Formula & Case & Functional & Remark & Result \\
\hline
Ta-doped InGaZnO4 (R3m, 25% of Ga sites substituted, 3.1×10²¹ cm⁻³) & layered Ga/Zn ordering, periodically repeated neutral impurities, r2SCAN lattice of the pure host crystal, spin-orbit coupling not included & LAK on r2SCAN geometries & not checked against measurements; dopant states pin the Fermi level, so the carrier count is an estimate & magnetic moment per impurity atom 0.81 μ_B; Ta magnetic moment 0.52 μ_B; magnetic moment on the atoms neighboring Ta 0.00 μ_B \\
In2O3 in the Ia-3 structure with 3.12% substitution of In by W (9.5×10²⁰ cm⁻³) & periodically repeated neutral dopants, site with 6 O neighbors and point symmetry 2, r2SCAN lattice constants of the pristine host, no SOC & TASK on r2SCAN geometries & not checked against measurements; another form is close in energy, and other methods may prefer it & magnetic moment per impurity atom 2.09 μ_B; W magnetic moment 1.63 μ_B; magnetic moment on the atoms neighboring W -0.09 μ_B \\
niobium-doped SnO2 (P42/mnm) with [Nb_Sn] = 8.6×10²⁰ cm⁻³ (3.12% of that sublattice) & neutral dopants arranged periodically, fixed undoped r2SCAN cell, without spin-orbit interaction & LAK on r2SCAN geometries & not checked against measurements; dopant states pin the Fermi level, so the carrier count is an estimate & magnetic moment per impurity atom 0.83 μ_B; Nb magnetic moment 0.62 μ_B; magnetic moment on the atoms neighboring Nb -0.05 μ_B \\
InGaZnO4 (R3m) with Ti on 11.1% of the Zn sites (1.4×10²¹ cm⁻³) & crystal with Ga and Zn in separate layers, periodic array of neutral dopants, at the undoped r2SCAN lattice, no spin-orbit coupling & HSE06 on r2SCAN geometries & not checked against measurements & magnetic moment per impurity atom 1 μ_B; Ti magnetic moment 0.88 μ_B; magnetic moment on the atoms neighboring Ti -0.01 μ_B \\
2H-MoTe2 (P63/mmc) with Re on 4.17% of the Mo sites (5.4×10²⁰ cm⁻³) & bulk layered crystal, periodic array of neutral dopants, at the undoped r2SCAN+rVV10 lattice, site symmetry mm2, no spin-orbit coupling & TASK on r2SCAN+rVV10 geometries & not checked against measurements; another form is close in energy, and other methods may prefer it & magnetic moment per impurity atom 1 μ_B; Re magnetic moment 0.62 μ_B; magnetic moment on the atoms neighboring Re -0.06 μ_B \\
zinc-blende SiC (3C, F-43m) containing 7.6×10²⁰ In atoms/cm³ in place of 1.56% of the C atoms & neutral dopants arranged periodically, fixed undoped r2SCAN cell, without spin-orbit interaction & r2SCAN & not checked against measurements & magnetic moment per impurity atom 1.01 μ_B; In magnetic moment 0.22 μ_B; magnetic moment on the atoms neighboring In 0.19 μ_B \\
Nb-doped 2H-MoTe2 (P63/mmc, 12.5% of Mo sites substituted, 1.6×10²¹ cm⁻³) & bulk layered crystal, periodic array of neutral dopants, at the undoped r2SCAN+rVV10 lattice, site symmetry -6m2 & r2SCAN+rVV10 & not checked against measurements; the moment in the relaxation may come from a coarse k-mesh & magnetic moment per impurity atom 0.10 μ_B \\
W-doped InGaZnO4 (R3m, 11.1% of Zn sites substituted, 1.4×10²¹ cm⁻³) & crystal with separate Ga and Zn layers, neutral dopants in a periodic supercell, undoped r2SCAN lattice parameters, C_s site symmetry, without SOC & r2SCAN & not checked against measurements & magnetic moment per impurity atom 2.05 μ_B; W magnetic moment 1.49 μ_B; magnetic moment on the atoms neighboring W 0.13 μ_B \\
zinc-blende SiC (3C, F-43m) containing 4.5×10²⁰ B atoms/cm³ in place of 0.926% of the C atoms & neutral dopants arranged periodically, fixed undoped r2SCAN cell, without spin-orbit interaction & TASK on r2SCAN geometries & not checked against measurements; its carriers are neither clearly free nor bound & magnetic moment per impurity atom 0.89 μ_B; B magnetic moment 0.12 μ_B; magnetic moment on the atoms neighboring B 0.07 μ_B \\
Bi-doped 4H-SiC (P6₃mc, 1.56% of Si sites substituted, 7.6×10²⁰ cm⁻³) & r2SCAN cell dimensions of the dopant-free crystal, periodic neutral dopants, k site 4-fold coordinated by C, local point group 3m, spin-orbit effects excluded & LAK on r2SCAN geometries & not checked against measurements; another form is close in energy, and other methods may prefer it & magnetic moment per impurity atom 0.54 μ_B; Bi magnetic moment 0.09 μ_B; magnetic moment on the atoms neighboring Bi 0.20 μ_B \\
InGaZnO4 (R3m) with W on 25% of the Ga sites (3.1×10²¹ cm⁻³) & crystal with Ga and Zn in separate layers, periodic array of neutral dopants, at the undoped r2SCAN lattice, site symmetry m, no spin-orbit coupling & HSE06 on r2SCAN geometries & not checked against measurements; another form is close in energy, and other methods may prefer it; dopant states pin the Fermi level, so the carrier count is an estimate & magnetic moment per impurity atom 2.93 μ_B; W magnetic moment 2.01 μ_B; magnetic moment on the atoms neighboring W 0.16 μ_B \\
Ta-doped InGaZnO4 (R3m, 25% of In sites substituted, 3.1×10²¹ cm⁻³) & layered Ga/Zn ordering, periodically repeated neutral impurities, r2SCAN lattice of the pure host crystal, spin-orbit coupling not included & TASK on r2SCAN geometries & not checked against measurements; dopant states pin the Fermi level, so the carrier count is an estimate & magnetic moment per impurity atom 1.19 μ_B; Ta magnetic moment 0.87 μ_B; magnetic moment on the atoms neighboring Ta -0.10 μ_B \\
Br-doped 2H-MoS2 (P63/mmc, 6.25% of S sites substituted, 2.3×10²¹ cm⁻³) & layered bulk, periodic dopants (q = 0), undoped r2SCAN+rVV10 cell, w/o SOC & HSE06 on r2SCAN+rVV10 geometries & not checked against measurements & magnetic moment per impurity atom 0.92 μ_B; Br magnetic moment 0.06 μ_B; magnetic moment on the atoms neighboring Br 1 μ_B \\
Si3Ge (P-4m2) with N on 4.17% of the Si sites (1.5×10²¹ cm⁻³) & ordered alloy, periodic array of neutral dopants, site beside 4 Si, at the undoped r2SCAN lattice, site symmetry m, no spin-orbit coupling & LAK on r2SCAN geometries & not checked against measurements; another form is close in energy, and other methods may prefer it & magnetic moment per impurity atom 1 μ_B; N magnetic moment 0.07 μ_B; magnetic moment on the atoms neighboring N 0.26 μ_B \\
2H-MoTe2 (P63/mmc) with P on 2.08% of the Te sites (5.4×10²⁰ cm⁻³) & bulk layered crystal, periodic array of neutral dopants, at the undoped r2SCAN+rVV10 lattice, no spin-orbit coupling & TASK on r2SCAN+rVV10 geometries & not checked against measurements; its carriers are neither clearly free nor bound & magnetic moment per impurity atom 0.94 μ_B; P magnetic moment 0.17 μ_B; magnetic moment on the atoms neighboring P 0.23 μ_B \\
Re-doped 2H-MoS2 (P63/mmc, 12.5% of Mo sites substituted, 2.3×10²¹ cm⁻³) & layered bulk, periodic dopants (q = 0), undoped r2SCAN+rVV10 cell, w/o SOC & LAK on r2SCAN+rVV10 geometries & not checked against measurements & magnetic moment per impurity atom 0.84 μ_B; Re magnetic moment 0.44 μ_B; magnetic moment on the atoms neighboring Re 0.02 μ_B \\
N-substituted SiGe (F-43m, 0.926% N occupancy on the Si site, 2.2×10²⁰ cm⁻³) & non-SOC calculation, ordered alloy host at its undoped r2SCAN lattice constants, periodic neutral impurity array & LAK on r2SCAN geometries & not checked against measurements & magnetic moment per impurity atom 0.97 μ_B; N magnetic moment 0.03 μ_B; magnetic moment on the atoms neighboring N 0.27 μ_B \\
heavily titanium-doped β-Ga2O3 (C2/m) with dopants occupying 8.33% of the gallium sites (3.2×10²¹ atoms/cm³) & neutral dopants periodically arranged on sites with 6-fold oxygen coordination, undoped lattice constants from r2SCAN, SOC omitted & LAK on r2SCAN geometries & not checked against measurements & magnetic moment per impurity atom 0.99 μ_B; Ti magnetic moment 0.87 μ_B; magnetic moment on the atoms neighboring Ti -0.02 μ_B \\
GaN (hexagonal, P63mc) with 2.78% Cd occupancy on the Ga site (1.2×10²¹ cm⁻³) & neutral dopants arranged periodically, fixed undoped r2SCAN cell, without spin-orbit interaction & TASK on r2SCAN geometries & not checked against measurements; its carriers are neither clearly free nor bound & magnetic moment per impurity atom 0.94 μ_B; Cd magnetic moment 0.05 μ_B; magnetic moment on the atoms neighboring Cd 0.44 μ_B \\
Br-doped 2H-MoSe2 (P63/mmc, 6.25% of Se sites substituted, 2.0×10²¹ cm⁻³) & layered bulk, periodic dopants (q = 0), undoped r2SCAN+rVV10 cell, w/o SOC & HSE06 on r2SCAN+rVV10 geometries & not checked against measurements; its carriers are neither clearly free nor bound & magnetic moment per impurity atom 0.98 μ_B; Br magnetic moment 0.04 μ_B; magnetic moment on the atoms neighboring Br 1.25 μ_B \\
Ge-substituted GaN (P63mc, N-site dopant fraction 1.39%, dopant density 6.1×10²⁰ cm⁻³) & neutral dopants arranged periodically, fixed undoped r2SCAN cell, without spin-orbit interaction & LAK on r2SCAN geometries & not checked against measurements & magnetic moment per impurity atom 1 μ_B; Ge magnetic moment 0.28 μ_B; magnetic moment on the atoms neighboring Ge 0.15 μ_B \\
Ta-doped β-Ga2O3 (C2/m, 2.5% of Ga sites substituted, 9.5×10²⁰ cm⁻³) & neutral dopants periodically arranged on sites with 6-fold oxygen coordination, undoped lattice constants from r2SCAN, SOC omitted & r2SCAN & not checked against measurements & magnetic moment per impurity atom 0.99 μ_B; Ta magnetic moment 0.71 μ_B; magnetic moment on the atoms neighboring Ta 0.00 μ_B \\
N-substituted SiGe (F-43m, 1.56% N occupancy on the Ge site, 3.7×10²⁰ cm⁻³) & long-range-ordered alloy, periodic impurities in the neutral charge state, lattice vectors from r2SCAN before doping, defect point group 3m, SOC off & r2SCAN & not checked against measurements & magnetic moment per impurity atom 1 μ_B; N magnetic moment 0.06 μ_B; magnetic moment on the atoms neighboring N 0.24 μ_B \\
ZnO (hexagonal, P63mc) with 6.25% Ti occupancy on the Zn site (2.6×10²¹ cm⁻³) & neutral dopants arranged periodically, fixed undoped r2SCAN cell, without spin-orbit interaction & LAK on r2SCAN geometries & not checked against measurements; dopant states pin the Fermi level, so the carrier count is an estimate & magnetic moment per impurity atom 0.95 μ_B; Ti magnetic moment 0.85 μ_B; magnetic moment on the atoms neighboring Ti -0.02 μ_B \\